Calculations on a single F-for-O substitution in a low-density model of amorphous InGaZnO₄ at 5.53 g/cm³ (at an O site originally bonded to Ga at 1.86 Å, Zn at 1.94 Å, In at 2.32 Å, In at 2.40 Å) with r²SCAN (remark: a learned potential made the glass; not checked against measurements; one site in one model) yield a reaction energy for filling the oxygen vacancy with ½F₂ (charge state 0 → +1, Fermi level at the CBM, negative if favorable) of -4.74 eV and a reaction energy for filling the oxygen vacancy with ½F₂ (charge state +2 → +1, Fermi level at the CBM, negative if favorable) of -4.42 eV.
Calculations on the O-site Cl dopant in amorphous InGaZnO (In/Ga/Zn = 1/1/2) (at an O site originally bonded to Zn at 1.94 Å, Zn at 2.00 Å, In at 2.12 Å, Ga at 2.14 Å) with HISS (remark: a learned potential made the glass; not checked against measurements; one site in one model) yield a reaction energy for filling the oxygen vacancy with ½Cl₂ (charge state 0 → +1, Fermi level at the CBM, negative if favorable) of -1.40 eV and a reaction energy for filling the oxygen vacancy with ½Cl₂ (charge state +2 → +1, Fermi level at the CBM, negative if favorable) of -3.23 eV.
With HISS, we obtain for the O-site F dopant in amorphous InGaZnO (In/Ga/Zn = 3/2/1) (at an O site originally bonded to Ga at 1.88 Å, Zn at 2.15 Å, In at 2.17 Å, Ga at 2.25 Å) (remark: a learned potential made the glass; not checked against measurements; one site in one model) a reaction energy for filling the oxygen vacancy with ½F₂ (charge state 0 → +1, Fermi level at the CBM, negative if favorable) of -4.05 eV and a reaction energy for filling the oxygen vacancy with ½F₂ (charge state +2 → +1, Fermi level at the CBM, negative if favorable) of -5.00 eV.
With DD-PBE0, we obtain for F on O's site in amorphous In-Ga oxide (In:Ga = 1:2) (at an O site originally bonded to Ga at 1.87 Å, Ga at 1.88 Å, Ga at 2.04 Å) (remark: a learned potential made the glass; not checked against measurements; one site in one model) a reaction energy for filling the oxygen vacancy with ½F₂ (charge state 0 → +1, Fermi level at the CBM, negative if favorable) of -4.11 eV and a reaction energy for filling the oxygen vacancy with ½F₂ (charge state +2 → +1, Fermi level at the CBM, negative if favorable) of -4.66 eV.
Calculations on one Cl atom replacing one O atom in amorphous In-Zn oxide (In:Zn atomic ratio 1:5) (at an O site originally bonded to Zn at 2.00 Å, Zn at 2.11 Å, In at 2.15 Å, In at 2.21 Å) with DD-PBE0 (remark: a learned potential made the glass; not checked against measurements; one site in one model) yield a reaction energy for filling the oxygen vacancy with ½Cl₂ (charge state 0 → +1, Fermi level at the CBM, negative if favorable) of -1.70 eV and a reaction energy for filling the oxygen vacancy with ½Cl₂ (charge state +2 → +1, Fermi level at the CBM, negative if favorable) of -1.94 eV.
With HSE06 (relaxed in HSE06), we obtain for one N atom replacing one O atom in amorphous Ga-Zn oxide (Ga:Zn atomic ratio 1:1) (at an O site originally bonded to Ga at 1.92 Å, Ga at 1.96 Å, Zn at 2.00 Å, Zn at 2.21 Å) (remark: a learned potential made the glass; not checked against measurements, and a related check on crystals missed; one site in one model) a reaction energy for filling the oxygen vacancy with ½N₂ (charge state 0 → -1, Fermi level at the CBM, negative if favorable) of -1.23 eV and a reaction energy for filling the oxygen vacancy with ½N₂ (charge state +2 → -1, Fermi level at the CBM, negative if favorable) of -2.13 eV.
Calculations on N on O's site in amorphous In-Zn oxide (In:Zn = 5:1) (at an O site originally bonded to Zn at 2.07 Å, In at 2.16 Å, In at 2.19 Å, In at 2.33 Å) with r²SCAN (remark: a learned potential made the glass; not checked against measurements, and a related check on crystals missed; one site in one model) yield a reaction energy for filling the oxygen vacancy with ½N₂ (charge state 0 → -1, Fermi level at the CBM, negative if favorable) of 0.76 eV and a reaction energy for filling the oxygen vacancy with ½N₂ (charge state +2 → -1, Fermi level at the CBM, negative if favorable) of 2.62 eV.
Calculations on the O-site N dopant in amorphous InGaZnO (In/Ga/Zn = 1/1/4) (at an O site originally bonded to Zn at 1.91 Å, Zn at 1.95 Å, Zn at 1.96 Å, In at 2.18 Å) with HISS (remark: a learned potential made the glass; not checked against measurements, and a related check on crystals missed; one site in one model) yield a reaction energy for filling the oxygen vacancy with ½N₂ (charge state 0 → -1, Fermi level at the CBM, negative if favorable) of 0.22 eV and a reaction energy for filling the oxygen vacancy with ½N₂ (charge state +2 → -1, Fermi level at the CBM, negative if favorable) of -0.67 eV.
With HSE06 (relaxed in HSE06), we obtain for one F atom replacing one O atom in amorphous In-Zn oxide (In:Zn atomic ratio 2:1) (mean over sites) (remark: a learned potential made the glass; not checked against measurements; the sites that gave a value needn't be typical) a reaction energy for filling the oxygen vacancy with ½F₂ (charge state 0 → +1, Fermi level at the CBM, negative if favorable) of -4.63 eV.
With HISS, we obtain for the O-site Cl dopant in amorphous InGaZnO (In/Ga/Zn = 5/1/3) (at an O site originally bonded to Ga at 1.88 Å, In at 2.16 Å, In at 2.18 Å, In at 2.23 Å) (remark: a learned potential made the glass; not checked against measurements; one site in one model) a reaction energy for filling the oxygen vacancy with ½Cl₂ (charge state 0 → +1, Fermi level at the CBM, negative if favorable) of -0.63 eV and a reaction energy for filling the oxygen vacancy with ½Cl₂ (charge state +2 → +1, Fermi level at the CBM, negative if favorable) of -0.39 eV.
Calculations on the O-site N dopant in amorphous InGaZnO (In/Ga/Zn = 4/2/3) (mean over sites) with HISS (remark: a learned potential made the glass; not checked against measurements, and a related check on crystals missed; the sites that gave a value needn't be typical) yield a reaction energy for filling the oxygen vacancy with ½N₂ (charge state +2 → -1, Fermi level at the CBM, negative if favorable) of -0.63 eV.
With HSE06 (relaxed in HSE06), we obtain for one F atom replacing one O atom in amorphous In-Ga oxide (In:Ga atomic ratio 1:5) (at an O site originally bonded to Ga at 1.83 Å, Ga at 1.85 Å, In at 2.13 Å) (remark: a learned potential made the glass; not checked against measurements; one site in one model) a reaction energy for filling the oxygen vacancy with ½F₂ (charge state 0 → +1, Fermi level at the CBM, negative if favorable) of -3.72 eV and a reaction energy for filling the oxygen vacancy with ½F₂ (charge state +2 → +1, Fermi level at the CBM, negative if favorable) of -5.98 eV.
Calculations on one F atom replacing one O atom in amorphous In-Zn oxide (In:Zn atomic ratio 1:2) (at an O site originally bonded to Zn at 1.93 Å, Zn at 2.07 Å, Zn at 2.07 Å, Zn at 2.15 Å, Zn at 2.16 Å) with DD-PBE0 (remark: a learned potential made the glass; not checked against measurements; one site in one model) yield a reaction energy for filling the oxygen vacancy with ½F₂ (charge state 0 → +1, Fermi level at the CBM, negative if favorable) of -4.11 eV and a reaction energy for filling the oxygen vacancy with ½F₂ (charge state +2 → +1, Fermi level at the CBM, negative if favorable) of -3.27 eV.
With HSE06, we obtain for one F atom replacing one O atom in amorphous In-Zn oxide (In:Zn atomic ratio 1:1) (mean over sites) (remark: a learned potential made the glass; not checked against measurements; the sites that gave a value needn't be typical) a reaction energy for filling the oxygen vacancy with ½F₂ (charge state 0 → +1, Fermi level at the CBM, negative if favorable) of -4.52 eV.
With HSE06 (relaxed in HSE06), we obtain for one F atom replacing one O atom in amorphous Ga-Zn oxide (Ga:Zn atomic ratio 1:2) (at an O site originally bonded to Zn at 1.96 Å, Zn at 1.97 Å, Zn at 1.99 Å, Zn at 2.00 Å) (remark: a learned potential made the glass; not checked against measurements; one site in one model) a reaction energy for filling the oxygen vacancy with ½F₂ (charge state 0 → +1, Fermi level at the CBM, negative if favorable) of -4.05 eV and a reaction energy for filling the oxygen vacancy with ½F₂ (charge state +2 → +1, Fermi level at the CBM, negative if favorable) of -4.98 eV.